isolated system of one neutral potassium atom and one neutral rhodium atom, lowest-lying state found, measured from the free-atom dissociation limit by scalar-relativistic Hartree-Fock (remark: not checked against measurements) -> interaction energy at a separation of 0.6 Å 881.4 eV, interaction energy at a separation of 0.7 Å 528.4 eV, interaction energy at a separation of 0.8 Å 311.2 eV, interaction energy at a separation of 0.9 Å 187.6 eV, interaction energy at a separation of 1 Å 117.3 eV, interaction energy at a separation of 1.1 Å 75.77 eV
isolated Cu⁰–Cu⁰ atom pair, lowest-lying state found, measured from the free-atom dissociation limit by scalar-relativistic ωB97M-V (remark: not checked against measurements) -> interaction energy at a separation of 1.2 Å 33.42 eV, interaction energy at a separation of 1.3 Å 20.14 eV, interaction energy at a separation of 1.4 Å 11.69 eV, interaction energy at a separation of 1.5 Å 6.367 eV, interaction energy at a separation of 1.6 Å 3.002 eV, interaction energy at a separation of 1.8 Å -0.448 eV
isolated system of one neutral calcium atom and one neutral gold atom, lowest-lying state found, measured from the free-atom dissociation limit by scalar-relativistic ωB97M-V (remark: not checked against measurements) -> interaction energy at a separation of 0.3 Å 9004.9 eV, interaction energy at a separation of 0.35 Å 6050.1 eV, interaction energy at a separation of 0.4 Å 4171.3 eV, interaction energy at a separation of 0.45 Å 2946.3 eV, interaction energy at a separation of 0.5 Å 2136.7 eV, interaction energy at a separation of 0.6 Å 1200.0 eV
an isolated pair of neutral V and Rb atoms, lowest electronic state found, relative to the separate atoms by scalar-relativistic LDA (remark: not checked against measurements) -> interaction energy at a separation of 1.2 Å 52.17 eV, interaction energy at a separation of 1.3 Å 34.22 eV, interaction energy at a separation of 1.4 Å 22.39 eV, interaction energy at a separation of 1.5 Å 14.50 eV, interaction energy at a separation of 1.6 Å 9.229 eV, interaction energy at a separation of 1.8 Å 3.482 eV
an isolated pair of neutral Sr and Y atoms, lowest electronic state found, relative to the separate atoms by scalar-relativistic ωB97M-V (remark: not checked against measurements) -> interaction energy at a separation of 0.3 Å 9317.0 eV, interaction energy at a separation of 0.35 Å 6212.8 eV, interaction energy at a separation of 0.4 Å 4348.0 eV, interaction energy at a separation of 0.45 Å 3183.8 eV, interaction energy at a separation of 0.5 Å 2294.6 eV, interaction energy at a separation of 0.6 Å 1244.0 eV
isolated system of one neutral tungsten atom and one neutral iridium atom, lowest-lying state found, measured from the free-atom dissociation limit by scalar-relativistic LDA (remark: not checked against measurements; lacks spin-orbit coupling, which matters here) -> interaction energy at a separation of 1.8 Å -4.513 eV, interaction energy at a separation of 2 Å -7.114 eV
isolated system of one neutral strontium atom and one neutral niobium atom, lowest-lying state found, measured from the free-atom dissociation limit by scalar-relativistic PBE0 (remark: not checked against measurements) -> interaction energy at a separation of 0.7 Å 770.0 eV, interaction energy at a separation of 0.8 Å 485.5 eV, interaction energy at a separation of 0.9 Å 311.7 eV, interaction energy at a separation of 1 Å 201.5 eV, interaction energy at a separation of 1.1 Å 131.6 eV, interaction energy at a separation of 1.2 Å 86.12 eV
an isolated pair of neutral P and Ir atoms, lowest electronic state found, relative to the separate atoms by scalar-relativistic MP2 (remark: not checked against measurements; lacks spin-orbit coupling, which matters here) -> interaction energy at a separation of 0.9 Å 198.7 eV, interaction energy at a separation of 1 Å 121.5 eV, interaction energy at a separation of 1.1 Å 73.68 eV, interaction energy at a separation of 1.2 Å 43.41 eV, interaction energy at a separation of 1.3 Å 24.19 eV, interaction energy at a separation of 1.4 Å 12.03 eV
isolated system of one neutral bromine atom and one neutral osmium atom, lowest-lying state found, measured from the free-atom dissociation limit by scalar-relativistic PBE0 (remark: not checked against measurements; lacks spin-orbit coupling, which matters here) -> interaction energy at a separation of 1.8 Å 1.543 eV, interaction energy at a separation of 2 Å -1.940 eV, interaction energy at a separation of 2.2 Å -2.933 eV
isolated system of one neutral bromine atom and one neutral silver atom, lowest-lying state found, measured from the free-atom dissociation limit by scalar-relativistic ωB97M-V (remark: not checked against measurements) -> interaction energy at a separation of 0.7 Å 800.2 eV, interaction energy at a separation of 0.8 Å 492.8 eV, interaction energy at a separation of 0.9 Å 301.2 eV, interaction energy at a separation of 1 Å 183.9 eV, interaction energy at a separation of 1.1 Å 113.8 eV, interaction energy at a separation of 1.2 Å 71.43 eV
an isolated pair of neutral Ne and Zr atoms, lowest electronic state found, relative to the separate atoms by scalar-relativistic LDA (remark: not checked against measurements) -> interaction energy at a separation of 1.1 Å 42.36 eV, interaction energy at a separation of 1.2 Å 27.78 eV, interaction energy at a separation of 1.3 Å 18.00 eV, interaction energy at a separation of 1.4 Å 11.52 eV, interaction energy at a separation of 1.5 Å 7.302 eV, interaction energy at a separation of 1.6 Å 4.621 eV
an isolated pair of neutral O and F atoms, lowest electronic state found, relative to the separate atoms by scalar-relativistic LDA (remark: not checked against measurements) -> interaction energy at a separation of 0.8 Å 20.50 eV, interaction energy at a separation of 0.9 Å 7.600 eV, interaction energy at a separation of 1 Å 0.986 eV, interaction energy at a separation of 1.1 Å -2.269 eV, interaction energy at a separation of 1.2 Å -3.721 eV
isolated system of one neutral helium atom and one neutral antimony atom, lowest-lying state found, measured from the free-atom dissociation limit by scalar-relativistic MP2 (remark: not checked against measurements) -> interaction energy at a separation of 2.4 Å 0.474 eV, interaction energy at a separation of 2.6 Å 0.263 eV, interaction energy at a separation of 2.8 Å 0.142 eV, interaction energy at a separation of 3 Å 0.075 eV, interaction energy at a separation of 3.25 Å 0.032 eV
an isolated pair of neutral S and Pt atoms, lowest electronic state found, relative to the separate atoms by scalar-relativistic r²SCAN (remark: not checked against measurements; lacks spin-orbit coupling, which matters here) -> interaction energy at a separation of 1.6 Å 1.125 eV, interaction energy at a separation of 1.8 Å -3.580 eV, interaction energy at a separation of 2 Å -4.729 eV
isolated system of one neutral boron atom and one neutral rubidium atom, lowest-lying state found, measured from the free-atom dissociation limit by scalar-relativistic r²SCAN (remark: not checked against measurements) -> interaction energy at a separation of 0.9 Å 69.74 eV, interaction energy at a separation of 1 Å 45.13 eV, interaction energy at a separation of 1.1 Å 29.30 eV, interaction energy at a separation of 1.2 Å 19.23 eV, interaction energy at a separation of 1.3 Å 12.81 eV, interaction energy at a separation of 1.4 Å 8.681 eV
an isolated pair of neutral In and La atoms, lowest electronic state found, relative to the separate atoms by scalar-relativistic Hartree-Fock (remark: not checked against measurements) -> interaction energy at a separation of 2.4 Å 1.803 eV, interaction energy at a separation of 2.6 Å 0.369 eV, interaction energy at a separation of 2.8 Å -0.310 eV